First-principles data

formula	space group	case	theory	remark	result
isolated Ag⁰–Bi⁰ atom pair	-	lowest electronic state found, unrestricted calculation	scalar-relativistic r2SCAN	-	⟨S²⟩ at 0.9 Å 0.00; ⟨S²⟩ at 1 Å 0.00; ⟨S²⟩ at 1.1 Å 0.00; ⟨S²⟩ at 1.2 Å 0.00; ⟨S²⟩ at 1.3 Å 2.01; ⟨S²⟩ at 1.4 Å 2.01
C* on Rh(111) with 13.9 pre-adsorbed O* per nm²	-	simulation cell of 1.01 nm² in the surface plane	r2SCAN+rVV10//rev-vdW-DF2	the same calculation in rev-vdW-DF2 missed its lab check on clean surfaces; an adsorbed atom has sunk below the surface; the slab's lower magnetic state isn't used	formation energy w.r.t. CH<sub>4</sub>(g) + H<sub>2</sub>(g) 1.96 eV; ΔΔE_ads vs. clean surface (positive = weaker binding) 0.56 eV
amorphous In-Ga oxide (In:Ga = 3:1)	-	Ga atom (neighbours O at 1.81, 1.88 and 1.89 Å; nearest metal Ga at 3.29 Å; 1.84 Å from the defect) with the most spin in its sphere at an O vacancy (charge +1; the missing O was bonded to 2 In and 2 Ga; nearest metals Ga at 1.8 Å, Ga at 2.2 Å, In at 2.5 Å, In at 2.6 Å and In at 3.6 Å)	HSE06 on r2SCAN geometries	a learned potential made the glass; it may ionize in a larger cell; this form is never the stable one in HSE06	integrated s spin density within the atom's PAW sphere 0.121 electrons; p spin population ρ<sub>p</sub> inside the atom's PAW sphere 0.111 electrons; d contribution to the atomic spin moment inside the PAW sphere 0.007 electrons
amorphous SiO2 with 4.1 OH per nm²	-	reaction O-H* + Ru(EtCp)2 → O-Ru(EtCp)* + EtCpH (Ru(EtCp)2 = bis(ethylcyclopentadienyl)ruthenium) at a full inhibitor layer of butyl(dimethylamino)dimethylsilane (bound by SiMe2(nBu)(NMe2) + H* → SiC6H15* + C2H7N; 2.1 per nm²), less one molecule per cell,, 1.45 nm² cell	optB88-vdW//r2SCAN+rVV10	not checked against measurements; one patch of a glass that a learned potential made; the slab has a lower form	reaction energy with the products still adsorbed, referenced to the separated reactants 0.04 eV
perovskite CaTiO3 with 1 Al for Ti and 1 interstitial H in 8 formula units	-	lowest arrangement found, stress-free, space group P1, pseudocubic axes a ≤ b ≤ c, single domain at 0 K and fixed strain	r2SCAN+rVV10 with PBEsol's Born charges and ε∞	this method missed its lab check; the cell is polar, so this may be a frozen ferroelectric's response; r2SCAN+rVV10 overestimates undoped CaTiO3's permittivity	b-axis large-signal dielectric constant κ for a ±1 MV/cm field swing 112; P<sub>ind</sub> along b (E = 1 MV/cm, stiffer sense) 9.11 μC/cm²; energy storage density at 1 MV/cm along b, in the stiffer direction 3.89 J/cm³; b-axis polarization induced by a 1 MV/cm field of the softer polarity 10.57 μC/cm²; stored energy density at 1 MV/cm along the b axis for the softer field polarity 4.84 J/cm³
amorphous In-Zn oxide (In:Zn = 2:1)	-	O atom (bonded to 2 In and 2 Zn at 1.96 to 2.14 Å), defect-free, quenched sample 1	HSE06 on r2SCAN geometries	such values missed their lab check; a learned potential made the glass	¹⁷O quadrupole coupling C_Q (eQV_zz/h) 2.68 MHz
the gas-phase dissociative ionization e⁻ + RuCp(CO) → RuCp⁺ + CO + 2 e⁻	-	-	PBE0-D3(BJ)//ωB97X-D3(BJ)	not checked against measurements	reaction threshold energy from thermochemistry at 0 K 8.24 eV
tungstenite (tungsten(IV) sulfide)	P6<sub>3</sub>/mmc, #194	substitutional chromium on the tungsten site (Cr<sub>W</sub>)	DD-RSH-CAM	unreliable, as a larger cell changes the relaxation energy greatly; this method missed its lab check on levels	mean phonon energy ħω for hole capture at q = -1 23 meV
(3-dimethylaminopropyl)dimethylindium adsorbed on bare amorphous InGaZnO4	-	coverage 0.86 per nm², reacted: split into InC6H15N (on O) and CH3 (on In), 1 In-C bond opened	rev-vdW-DF2//r2SCAN+rVV10	not checked against measurements; one small patch, and a learned potential made the glass; other products may be lower	reactive adsorption energy relative to the gas-phase molecule (negative = exothermic) -2.41 eV
a-In–Ga–Zn–O with cation ratio In:Ga:Zn = 1:1:4	-	O atom (bonded to 3 Zn at 1.91 to 1.94 Å), non-defective cell, melt-quench realization 2	r2SCAN with semicore states	such values missed their lab check; a learned potential made the glass	¹⁷O quadrupole coupling C_Q (eQV_zz/h) -3.86 MHz
OH-terminated amorphous Al<sub>2</sub>O<sub>3</sub> (7.2 OH nm⁻²)	-	dicarbonyl(methylcyclopentadienyl)(nitrosyl)molybdenum adsorbed on a full inhibitor layer of bis(dimethylamino)dimethylsilane (bound by SiMe2(NMe2)2 + H* → SiC4H12N* + C2H7N; 1.8 per nm²), less one molecule per cell,, lateral cell area: 1.11 nm²	HSE06-D3(BJ)//r2SCAN+rVV10	not checked against measurements; one patch of a glass that a learned potential made; the slab has a lower form	non-dissociative adsorption energy (negative if bound) -1.09 eV
amorphous hydrogenated silicon carbide (a-SiC:H) containing 42 at.% hydrogen (Si<sub>40</sub>C<sub>44</sub>H<sub>60</sub> model)	-	reaction Si-Si + H2 → Si-H + H-Si of one molecule with one Si-Si bond, at one 2.4 Å bond picked as typical, with the attacked Si bonded to 3 C and 1 Si, and the leaving Si to 1 H, 1 C and 2 Si at angles of 106°, 107° and 115° to the bond	r2SCAN on r2SCAN+rVV10 geometries	the same calculation in r2SCAN+rVV10 missed its lab check on reaction energies; the glass is a bond-switching model	energy of the product minus that of the free molecule plus the empty glass 0.95 eV
Al_6 cluster on the clean W-terminated WC(0001) surface	-	minimum-energy piled-up or vertical arrangement	r2SCAN+rVV10	the heaped form may be barely stable, or a saddle	d<sub>min</sub>(Al-Al) in the cluster 2.57 angstrom; d<sub>min</sub> to surface W 2.57 angstrom; m<sub>s</sub> of the cluster (Hirshfeld, net) 0.0 μ_B; adhesion energy from a single-point free-cluster reference at the supported geometry (positive if bound) 12.15 eV
gas-phase dissociation MgEt(NH2) → Mg(NH2) + C2H5	-	-	PBE0-D3(BJ)//ωB97X-D3(BJ)	not checked against measurements	bond dissociation energy (BDE) at 0 K 2.25 eV
(O<sub>2</sub>)_i in amorphous In–Ga–Zn–O (In:Ga:Zn = 3:1:1)	-	charge -1, as a superoxide ion, with O bonded to In at 2.44 Å, and O bonded to In at 2.31 Å, Zn at 2.37 Å	DFT (r2SCAN)	a learned potential made the glass; in a larger cell the conduction band may take its electrons	O–O bond length 1.324 angstrom; highest local vibrational mode frequency of the defect (harmonic, frozen host) 1166 cm^-1; mean atoms-in-molecules (AIM) charge of that oxygen -0.41 e
O<sub>2</sub> adsorbed on a bare RuAl(110) slab	-	coverage 1.00 per nm², reacted: split into 2 × O (on Al and Ru), 1 O-O bond opened	RPBE	the same calculation in r2SCAN+rVV10 missed its lab check; other products may be lower	reactive adsorption energy relative to the gas-phase molecule (negative = exothermic) -5.33 eV